{"compound": "SiO2(101) (α-cristobalite, NH2 coverage 4.9 nm⁻²)", "system": "reaction NH2* + aniline → NHPh* + NH3, 1.63 nm² slab cell, gas phase at 10 Pa", "method": "transition-state theory on optB88-vdW//r2SCAN+rVV10", "remark": "r2SCAN+rVV10 missed its lab check on sticking probabilities; the slab has a lower form; the surface is metastable, as it has a lower form", "log10 of the net turnover frequency in s⁻¹ at 150 °C, neglecting competing reactions": -9.4, "log10 of the net turnover frequency in s⁻¹ at 250 °C, neglecting competing reactions": -7.8, "log10 of the net turnover frequency in s⁻¹ at 350 °C, neglecting competing reactions": -6.7, "log10 of the net turnover frequency in s⁻¹ at 450 °C, neglecting competing reactions": -5.9}
{"compound": "a-Si3N4 with an areal density of 4.3 per nm² for NH2 and 4.3 per nm² for NH", "system": "reaction N-H* + MoO2Cl2 → N-MoO2Cl* + HCl at a full inhibitor layer of butyltrihydroxysilane (bound by Si(nBu)(OH)3 + NH2* → SiC4H11O3* + NH3; 3.4 per nm²), 1.16 nm² slab cell, gas phase at 10 Pa", "method": "transition-state theory on HSE06-D3(BJ)//r2SCAN+rVV10", "remark": "not checked against measurements; an unconfirmed saddle; its edge-sharing tetrahedra may be unusually reactive; one patch of a glass that a learned potential made; other bonds change too; the separated products may be too high; the slab has a lower form; with estimated vibrations", "log10 of the net turnover frequency in s⁻¹ at 250 °C, neglecting competing reactions": -16.1, "log10 of the net turnover frequency in s⁻¹ at 400 °C, neglecting competing reactions": -12.7, "log10 of the net turnover frequency in s⁻¹ at 550 °C, neglecting competing reactions": -10.5}